First-principles data

Compound	Space group	System	Functional	Remark	Result
baddeleyite-type HfO2	-	Ca_{Hf}-Si_{Hf}, charge -1, spin 1/2, about C1 symmetry, nucleus: O with 1 Si at 1.83 Å and 2 Hf at 2.12 Å, 2.48 Å from the atom with the most spin	r2SCAN on HSE06 geometries	this charge is never the stable one; in a test radical the isotropic part was over 25% off the all-electron value	a_iso(¹⁷O) -4.35 MHz; ¹⁷O anisotropic hfi parameter (A∥ − a)/2 -4.23 MHz
CrF3(01-12) at its fivefold site	-	reaction Cr* + 3 F* + SiCl4(g) → Cr vacancy + CrF2Cl(g) + SiFCl3(g) at a top Cr atom (originally bonded to 5 F), 1.27 nm² cell	HSE06-D3(BJ)//r2SCAN+rVV10	r2SCAN+rVV10 missed its lab check on which materials etch; includes a rearrangement of the surface	overall reaction energy per removed atom 5.21 eV
Au on W's site in amorphous Ta40W35Si25	-	mean over sites	DFT (r2SCAN)	not checked against measurements; a learned potential made the glass; only 2 sites gave a value	substitution energy relative to bulk Au and bulk W 0.36 eV
gallium zinc oxide (amorphous, 2 Ga per 1 Zn)	-	O atom (bonded to 1 Ga and 2 Zn at 1.82 to 2.03 Å), melt-quench model no. 6, without defects	DFT (r2SCAN)	such values missed their lab check; a learned potential made the glass	C_Q (e²qQ/h) of ¹⁷O 5.34 MHz; electric field gradient asymmetry parameter 0.55
Cu	Fm-3m, No. 225	substitutional Co-S pair (both on Cu sites), 108-site supercell, pair separation 4.39 Å, lattice-site separation 4.37 Å, 2 common host neighbors	DFT (r2SCAN)	a lower filling of the d orbitals may be missing	Co site moment, m(Co) 1.87 μ_B; S site moment, m(S) 0.00 μ_B
breaking of the Si-O bond in a cluster model of SiGe, Si(GeH3)3-OH, on reaction with HF in the aqueous phase	-	plus 3 explicit H2O, etchant conc. 1 M, proceeding associatively	r2SCAN-D4/SMD//B3LYP-D4	this method missed its lab check	Gibbs free energy of the reactant complex relative to the separated reactants at 25 °C 16.1 kJ/mol; ΔGIM relative to the sum of the isolated reactants (adduct intermediate, T = 25 °C) 52.3 kJ/mol; relative Gibbs energy of TS2 at 25 °C (Si-O cleavage and 2 H transfers, separated reactants set to zero) 54.8 kJ/mol; ΔG of the product complex vs. separated reactants (25 °C) 17.3 kJ/mol
diamond cubic Si	Fd-3m	K on Si's site, neutral, 1 unpaired electron, K relaxed off the site, 1e20 defects/cm³	r2SCAN + T-matrix and Boltzmann transport	this method missed its lab check; leaves out scattering by the defect's spin or reorientation; rough, as an atom is too loosely held to be harmonic	avg. phonon-defect scattering rate (ΔIFC only, f = 1 THz) 0.70 ns⁻¹; avg. phonon-defect scattering rate (ΔIFC only, f = 1.5 THz) 74 ns⁻¹; avg. phonon-defect scattering rate (ΔIFC only, f = 2 THz) 74 ns⁻¹; avg. phonon-defect scattering rate (ΔIFC only, f = 3 THz) 130 ns⁻¹; avg. phonon-defect scattering rate (ΔIFC only, f = 4 THz) 190 ns⁻¹; avg. phonon-defect scattering rate (ΔIFC only, f = 6 THz) 190 ns⁻¹
zinc-blende SiGe	F-43m, No. 216	point defect Mn_{Si}, an ordered alloy, charge -2, spin 5/2, about Td symmetry, nucleus: Si with 4 Ge at 2.37 to 2.41 Å, 3.94 Å from the atom with the most spin, mean of 12 alike	PBEsol on HSE06 geometries	the isotropic part lacks core polarization	isotropic part of the ²⁹Si hyperfine tensor -5.56 MHz; ²⁹Si dipolar hyperfine coupling T (A∥ = a_iso + 2T) -0.35 MHz
monoclinic ZrO2	-	Sr_{Zr}-v_{O}, charge state 0, at the O site coordinated by 3 Zr at 2.05–2.16 Å	DFT (r2SCAN)	-	average Bader charge of 2 O atoms 3.0 Å from the defect center (higher-valued of 2 types at that distance) -1.33 e; Bader charge of one Zr atom 3.0 Å from the defect center 2.61 e; mean QTAIM charge q(O) of 3 atoms 3.3 Å from the centre of the defect -1.36 e; Bader charge of one Zr atom 3.9 Å from the defect center 2.66 e; Bader charge of one O atom 4.0 Å from the defect center -1.36 e; Bader charge of one O atom 5.0 Å from the defect center -1.34 e
anatase TiO2 co-doped with 1 In substituting for Ti and 1 interstitial Li per 16 formula units	-	most stable of the configurations tested, unstressed	DFT (PBEsol)	the same calculation in r2SCAN+rVV10 missed its lab check; the rutile cell can't hold a distortion that may lower it; these methods wrongly put other TiO2 phases below rutile	energy relative to rutile -57.3 meV per formula unit
alpha-quartz SiO2	P3221	C on O's site next to interstitial Li, charge 0, spin 1/2, about C1 symmetry, nucleus: O with 2 Si at 1.61 to 1.62 Å, 2.8 Å from the atom with the most spin	PBEsol on HSE06 geometries	-	a_iso(¹⁷O) -2.04 MHz; ¹⁷O anisotropic hfi parameter (A∥ − a)/2 -5.87 MHz; ¹⁷O CQ -4.90 MHz; net spin within the atom's Voronoi cell 0.034 electrons
hexagonal La2O3	-	Si_{La}-v_{La}, charge -2, C1 but nearly Cs symmetry, local vibrational mode: the 2nd highest of 5, mainly a stretch of O-Si	PBEsol at r2SCAN's lattice	its lab check passed, but had no case like this	harmonic frequency 802 cm-1
the gas-phase ligand exchange RhCl(PF3)2 + SiH(CH3)3 → RhH(PF3)2 + SiCl(CH3)3	-	-	PW6B95-D3(BJ)//ωB97X-D3(BJ)	not checked against measurements	ΔH_rxn at 298 K -17.4 kJ/mol
gas-phase oxidative addition Mo(EtCp)2 + HI → MoH(EtCp)2I	-	-	ωB97X-D3(BJ)	-	Hirshfeld charge on Mo in the product 0.39 e
SnS-type SnSiSSe monolayer with an upper Si–S sublayer and a lower Sn–Se sublayer	-	polar initial guess, then relaxed	r2SCAN+rVV10	not checked against measurements; another form is lower than the polar one	zone-center VBM energy with the top-side vacuum level set to zero -5.680 eV; conduction band minimum at Y relative to the top vacuum level -4.754 eV
β-Ga2O3	C2/m, No. 12	Be_{Ga}-Li_{Ga}, lowest formation energy configuration for each q	DD-r2SCAN	not checked against measurements	algebraically smallest eigenvalue of Pij, the elastic dipole tensor, in the -1 charge state with EF at the valence-band edge (positive if the crystal expands) -1.4 eV; elastic dipole tensor, middle principal component, q = -1, EF at VBM, positive if the defect expands the lattice 0.1 eV; highest elastic dipole principal value for the defect with charge -1, Fermi level at the top of the valence band (expansion positive) 2.6 eV
VSi2	P6222	P migration by the interstitial mechanism, on the way P takes a site of Si and pushes that atom out, in the fastest direction, along [001], under 1 bar each of PH3 and H2, as if the solution stayed dilute and no compound formed	r2SCAN+rVV10 + harmonic transition-state theory on rescaled r2SCAN geometries and vibrations	not checked against measurements; one saddle of the network is mostly a move of host atoms, with an assumed prefactor; a lower path may have been missed	log₁₀[Φ/(atoms m⁻¹ s⁻¹)] at 100 °C -48.6; log₁₀[Φ/(atoms m⁻¹ s⁻¹)] at 400 °C -16.7; log₁₀[Φ/(atoms m⁻¹ s⁻¹)] at 800 °C -1.8
gas-phase protolysis MnCp2 + PH3 → Mn(PH2)Cp + CpH	-	-	ωB97X-D3(BJ)	a ground state's spin is unsure	first reactant's reacting Mn–C bond length 2.39 Å; Mayer bond order (MBO) of the reactive Mn–C bond in the first reactant 1.41; first reactant's Hirshfeld charge on manganese 0.37 e
Cl transfer to the surface (WCl6* → WCl5* + Cl*) on the Si-terminated (112) slab of tetragonal WSi2 with a preadsorbed I layer of 4.8 atoms nm⁻²	-	cell cross-section 1.24 nm^2	RPBE//rev-vdW-DF2	the saddle has no imaginary mode on a rigid slab; the layer rearranges into a higher form than its reference, and a lower one may exist; it binds differently on the clean surface	change in apparent activation energy relative to the clean surface, both measured from the gas phase 2.86 eV
hexagonal GaN	-	Zn_{Ga}-v_{Ga}, charge -1, spin 3/2, about C1 symmetry, nucleus: Ga with 4 N at 1.90 to 1.97 Å, 1.9 Å from the atom with the most spin	r2SCAN on HSE06 geometries	-	⁶⁹Ga nuclear quadrupole coupling eQV_zz/h 14.0 MHz; net spin within the atom's Voronoi cell -0.005 electrons
indium zinc oxide (amorphous, 5 In per 1 Zn)	-	O atom (bonded to 4 In; 3.04 Å from the defect) at an O vacancy holding two H (charge 0; as two H on metals; the missing O was bonded to 2 In and 1 Zn; nearest metals Zn at 1.9 Å, In at 2.2 Å, In at 2.4 Å, Zn at 3.2 Å and In at 3.4 Å)	DFT (r2SCAN)	not checked against measurements; a learned potential made the glass; the structure isn't a minimum in HSE06; with the core hole its sign may differ	initial-state oxygen 1s core-electron binding energy minus its mean value in the film without defects 0.69 eV; initial-state contribution to the O 1s binding energy shift, referenced to the same atom with no defect present 0.13 eV
bare (10-10)-oriented AlN surface	-	ordered monolayer of the carboxylic acid C12H25NO2 (R-COOH → RCOO* + H*, R = 11-aminoundecyl, H* on a surface anion), areal density 2.59 nm⁻², 2-molecule supercell	r2SCAN+rVV10 on rev-vdW-DF2 geometries	not checked against measurements	ΔE_rxn per molecule (vs uncoated surface + gas, negative if favourable) -5.68 eV
amorphous Y2Si2O7	-	one N2 molecule, at one cell's lowest site, centred 2.23 Å from the nearest atom of the undisturbed glass, closest contact N to O 2.57 Å	r2SCAN on r2SCAN+rVV10 geometries	not checked against measurements; a learned potential made the glass; bonds of the glass change	incorporation energy relative to the isolated gas species (negative if bound) 0.61 eV
N on O's site with added H near the interface of amorphous Al2O3 on ZnO(11-20)	-	2.3 angstroms inside the ZnO from interface 1	hybrid DFT (HSE06)	one site in one model; the passivant doesn't stay bonded at the defect	net spin polarization N↑ − N↓ in charge state +4 2 μ_B; largest Hirshfeld-projected spin on any one atom, an N atom, charge state +4 1.12 μ_B